According to PET-OMat-S (machine-learned potential), Ga8Mn4La (I4/mmm) (remark: without LO-TO splitting) has a highest-frequency Γ mode without LO–TO splitting of 257 cm-1.

According to MACE-MPA-0 (machine-learned potential), TiGe (F-43m) (keeping the SnGe lattice) (remark: without LO-TO splitting) has a highest-frequency Γ mode without LO–TO splitting of 183 cm-1.

At the rigid-ion Morse (force field) level, Mg2Sr2Li2O5 (P-3m1) (remark: without LO-TO splitting) shows a highest-frequency Γ mode without LO–TO splitting of 730 cm-1.

According to MACE-MPA-0 (machine-learned potential), Ba2TiPbO6 (Fm-3m) (remark: without LO-TO splitting) has a highest-frequency Γ mode without LO–TO splitting of 691 cm-1.